Calculations on AlZr5Sb3 [#193] (structure optimized with r2SCAN) with r2SCAN + SOC yield an average Fermi velocity of 3.34 ×10⁵ m/s. Calculations on CoYC2 [#38] (relaxed using the r2SCAN functional, a the shortest axis and c the longest) with LAK yield an average Fermi velocity of 2.66 ×10⁵ m/s. Calculations on OsScGe [#189] (structure optimized with r2SCAN) with DFT-r2SCAN yield an average Fermi velocity of 4.61 ×10⁵ m/s. With DFT-r2SCAN, we obtain for AlYGe [#63] (r²SCAN geometry, a < c < b setting) an average Fermi velocity of 7.54 ×10⁵ m/s. With r2SCAN + SOC, we obtain for AlPdY [#62] (relaxed using the r2SCAN functional, b the shortest axis and c the longest) an average Fermi velocity of 4.79 ×10⁵ m/s. With LAK, we obtain for PtCaGe2 [#71] (relaxed using the r2SCAN functional, a the shortest axis and c the longest) an average Fermi velocity of 6.60 ×10⁵ m/s. Calculations on filled beta-Mn-type Pd2Mo3N (structure optimized with r2SCAN) with LAK yield an average Fermi velocity of 2.36 ×10⁵ m/s. Calculations on Cu8Rb3S6 [#12] (r²SCAN geometry, b < c < a setting) with DFT-r2SCAN yield an average Fermi velocity of 2.21 ×10⁵ m/s. With DFT-r2SCAN, we obtain for L1₂-ordered AgPt3 (structure optimized with r2SCAN) an average Fermi velocity of 6.09 ×10⁵ m/s. With LAK, we obtain for Zn3Ni2Ge [#227] (structure optimized with r2SCAN) an average Fermi velocity of 6.08 ×10⁵ m/s. With DFT-PBEsol, we obtain for Ga2MgSc2 [#127] (structure optimized with r2SCAN) an average Fermi velocity of 3.55 ×10⁵ m/s. With r2SCAN + SOC, we obtain for A15 Nb3Ga [Pm-3n] (r2SCAN structure) (remark: the lattice has imaginary phonons at 295 K in one or more functionals) an average Fermi velocity of 3.18 ×10⁵ m/s. With r2SCAN + SOC, we obtain for InCu2La2 [#127] (structure optimized with r2SCAN) an average Fermi velocity of 4.01 ×10⁵ m/s. With r2SCAN + SOC, we obtain for In2Pt8As [#123] (structure optimized with r2SCAN) an average Fermi velocity of 4.08 ×10⁵ m/s. Calculations on SnRhY [#189] (structure optimized with r2SCAN) with LAK yield an average Fermi velocity of 4.67 ×10⁵ m/s. Calculations on PtSrGe [#198] (structure optimized with r2SCAN) with DFT-HSE06 yield an average Fermi velocity of 7.07 ×10⁵ m/s. With LAK, we obtain for Al2Mg [#141] (structure optimized with r2SCAN) an average Fermi velocity of 12.3 ×10⁵ m/s. Calculations on AlSrGe [#187] (structure optimized with r2SCAN) with DFT-PBEsol (remark: the lattice has imaginary phonons at 295 K in one or more functionals) yield an average Fermi velocity of 6.27 ×10⁵ m/s. Calculations on NiYGe2 [#63] (r²SCAN geometry, a < c < b setting) with DFT-r2SCAN yield an average Fermi velocity of 6.39 ×10⁵ m/s. With r2SCAN + SOC, we obtain for AlY2Ge3 [#62] (relaxed using the r2SCAN functional, b the shortest axis and c the longest) an average Fermi velocity of 4.67 ×10⁵ m/s. With DFT-PBEsol, we obtain for Ga2RuLi [#225] (structure optimized with r2SCAN) an average Fermi velocity of 7.71 ×10⁵ m/s. With DFT-HSE06, we obtain for hexagonal RuHfP (structure optimized with r2SCAN) an average Fermi velocity of 3.60 ×10⁵ m/s. With DFT-HSE06, we obtain for RhNiP [#189] (structure optimized with r2SCAN) an average Fermi velocity of 4.44 ×10⁵ m/s. With DFT-r2SCAN, we obtain for BaIr2In9 [P6/mmm] (r2SCAN structure) an average Fermi velocity of 7.02 ×10⁵ m/s.